First-principles data

crystal	symmetry	system	theory	result
Zr$_3$O	P6$_3$22, No. 182	+1% biaxial strain in the (0001) plane, other dimensions held	optB86b-vdW	density of states N(E) averaged over approximately E$_F$ ± 0.2 eV 0.734 states/eV per atom
ZnCu$_2$CdSc$_4$	R$\bar{3}$m, No. 166	-0.75% biaxial strain in the (0001) plane	DFT (PBEsol)	density of states N(E) averaged over approximately E$_F$ ± 0.2 eV 0.882 states/eV per atom; E$_{strained}$ − E$_{unstrained}$ 1.160 meV/atom; mean in-plane normal stress in the tension-positive convention -1.395 GPa
InAg$_2$Sc$_3$	P4/mmm, No. 123	-	DFT (PBEsol)	density of states N(E) averaged over approximately E$_F$ ± 0.2 eV 0.886 states/eV per atom; G$_{VRH}$ 35.39 GPa; Hill-averaged Young's modulus 93.32 GPa; stiffness matrix element C11 113.8 GPa; stiffness matrix element C12 66.58 GPa; stiffness matrix element C13 76.56 GPa
BaSrCd2	R3m	-	HSEsol	density of states N(E) averaged over approximately E$_F$ ± 0.2 eV 0.690 states/eV per atom; ⟨v$_F$⟩ 4.070 10⁵ m/s
Bi$_2$ZnHf$_6$	P$\bar{6}$2m, No. 189	-	DFT (PBEsol)	density of states N(E) averaged over approximately E$_F$ ± 0.2 eV 0.423 states/eV per atom
potarite (HgPd)	P4/mmm, No. 123	+4.5% shear strain between [100] and [001]	LDA (VWN)	density of states N(E) averaged over approximately E$_F$ ± 0.2 eV 0.275 states/eV per atom; ⟨v$_F$⟩ 9.668 10⁵ m/s
Li$_3$Ag$_5$	P4/mmm, No. 123	at 9 GPa	HSE06 hybrid DFT	density of states N(E) averaged over approximately E$_F$ ± 0.2 eV 0.246 states/eV per atom
Mn$_2$Ag$_5$Sb	I4mm, No. 107	-	DFT (PBEsol)	density of states N(E) averaged over approximately E$_F$ ± 0.2 eV 0.560 states/eV per atom; largest local spin magnetic moment μ$_{spin}$ 3.921 μB